Computed values

Calculations on HfS2 in Pnma with derived from perturbation theory for the dielectric response (r2SCAN) yield a maximum refractive index n over all polarization directions of 3.38 and a max. principal BEC of Hf of 4.75 e.
Calculations on K2NiF4-type Ba2O4Zr with derived from perturbation theory for the dielectric response (r2SCAN) yield a maximum refractive index n over all polarization directions of 2.06 and a max. principal BEC of Zr of 5.84 e.
Calculations on Cl5RbZr in C2/m with derived from perturbation theory for the dielectric response (r2SCAN) yield a maximum refractive index n over all polarization directions of 1.80 and a max. principal BEC of Zr of 5.43 e.
With derived from perturbation theory for the dielectric response (r2SCAN), we obtain for PbRb2Sb4Te8 in P2/m a maximum refractive index n over all polarization directions of 4.52 and an average transverse effective charge of antimony of 5.63 e.
With derived from perturbation theory for the dielectric response (r2SCAN), we obtain for O8UV2 in C2/m a maximum refractive index n over all polarization directions of 2.72 and a max. principal BEC of V of 7.85 e.
With derived from perturbation theory for the dielectric response (r2SCAN), we obtain for 3R-MoS2 in R3m a maximum refractive index n over all polarization directions of 3.85 and an average transverse effective charge of molybdenum of -0.74 e.
With derived from perturbation theory for the dielectric response (r2SCAN), we obtain for As2Cs2Pd in Cmcm a maximum refractive index n over all polarization directions of 3.05 and an average transverse effective charge of palladium of -0.37 e.
Calculations on Cl4ISc in C2/m with derived from perturbation theory for the dielectric response (r2SCAN) yield a maximum refractive index n over all polarization directions of 2.24 and a max. principal BEC of Sc of 4.79 e.
With derived from perturbation theory for the dielectric response (r2SCAN), we obtain for chalcopyrite LiInTe2 in I-42d a maximum refractive index n over all polarization directions of 2.59 and an average transverse effective charge of indium of 2.68 e.
With derived from perturbation theory for the dielectric response (r2SCAN), we obtain for KPb3SbTe5 in R3m a maximum refractive index n over all polarization directions of 4.48 and an average transverse effective charge of antimony of 6.86 e.
With derived from perturbation theory for the dielectric response (r2SCAN), we obtain for Br2O2W in Cc a maximum refractive index n over all polarization directions of 2.35 and a max. principal BEC of W of 9.09 e.
With derived from perturbation theory for the dielectric response (r2SCAN), we obtain for alpha-Bi2Te3 a maximum refractive index n over all polarization directions of 5.23 and an average transverse effective charge of bismuth of 5.96 e.
With derived from perturbation theory for the dielectric response (r2SCAN), we obtain for ZrNI in R-3m a maximum refractive index n over all polarization directions of 2.69 and a max. principal BEC of Zr of 4.87 e.
Calculations on Ba2F2O3Zr in I-4m2 with derived from perturbation theory for the dielectric response (r2SCAN) yield a maximum refractive index n over all polarization directions of 1.93 and a max. principal BEC of Zr of 6.29 e.
With derived from perturbation theory for the dielectric response (r2SCAN), we obtain for In5S6Tl in P2_1/m a maximum refractive index n over all polarization directions of 2.82 and an average transverse effective charge of indium of 2.80 e.
Calculations on IO2Ta in Cmcm with derived from perturbation theory for the dielectric response (r2SCAN) yield a maximum refractive index n over all polarization directions of 2.59 and a max. principal BEC of Ta of 9.97 e.
Calculations on BrNZr in Pmmn with derived from perturbation theory for the dielectric response (r2SCAN) yield a maximum refractive index n over all polarization directions of 2.50 and a max. principal BEC of Zr of 6.34 e.
With derived from perturbation theory for the dielectric response (r2SCAN), we obtain for CuHfSe3Tl in Cmcm a maximum refractive index n over all polarization directions of 3.45 and a max. principal BEC of Hf of 7.59 e.
With derived from perturbation theory for the dielectric response (r2SCAN), we obtain for O4RhV in I4_1md a maximum refractive index n over all polarization directions of 4.11 and a max. principal BEC of V of 8.47 e.
With derived from perturbation theory for the dielectric response (r2SCAN), we obtain for IIn2LiSe3 in Cm a maximum refractive index n over all polarization directions of 2.38 and an average transverse effective charge of indium of 2.71 e.
Calculations on Br4Zr in P2/c with derived from perturbation theory for the dielectric response (r2SCAN) yield a maximum refractive index n over all polarization directions of 2.04 and a max. principal BEC of Zr of 5.01 e.
Calculations on FO2Ta in P4/mmm with derived from perturbation theory for the dielectric response (r2SCAN) yield a maximum refractive index n over all polarization directions of 2.22 and a max. principal BEC of Ta of 9.95 e.
With derived from perturbation theory for the dielectric response (r2SCAN), we obtain for Pb2PoSe in Fd-3m a maximum refractive index n over all polarization directions of 4.97 and an average transverse effective charge of lead of 5.62 e.
Calculations on CsHfIO6 in P312 with derived from perturbation theory for the dielectric response (r2SCAN) yield a maximum refractive index n over all polarization directions of 1.79 and a max. principal BEC of Hf of 5.56 e.
With derived from perturbation theory for the dielectric response (r2SCAN), we obtain for O3TlV in Cm a maximum refractive index n over all polarization directions of 2.63 and a max. principal BEC of V of 7.59 e.
With derived from perturbation theory for the dielectric response (r2SCAN), we obtain for PdSnS in Pca21 a maximum refractive index n over all polarization directions of 4.89 and an average transverse effective charge of palladium of -1.83 e.
With derived from perturbation theory for the dielectric response (r2SCAN), we obtain for P4PdSi5 in I-4 a maximum refractive index n over all polarization directions of 4.01 and an average transverse effective charge of palladium of -2.52 e.
With derived from perturbation theory for the dielectric response (r2SCAN), we obtain for Cs2Hg3S8Sn2 in P-1 a maximum refractive index n over all polarization directions of 2.34 and an average transverse effective charge of tin of 2.96 e.
With derived from perturbation theory for the dielectric response (r2SCAN), we obtain for MoSe2 in P31m a maximum refractive index n over all polarization directions of 4.78 and an average transverse effective charge of molybdenum of -1.88 e.
With derived from perturbation theory for the dielectric response (r2SCAN), we obtain for vacancy-ordered double perovskite Cl6Cs2Hf a maximum refractive index n over all polarization directions of 1.70 and a max. principal BEC of Hf of 4.16 e.
Calculations on rhombohedral CuO2Sc with derived from perturbation theory for the dielectric response (r2SCAN) yield a maximum refractive index n over all polarization directions of 2.41 and a max. principal BEC of Sc of 4.31 e.
Calculations on CsPPdSe4 in I4/mcm with derived from perturbation theory for the dielectric response (r2SCAN) yield a maximum refractive index n over all polarization directions of 2.60 and an average transverse effective charge of palladium of 0.13 e.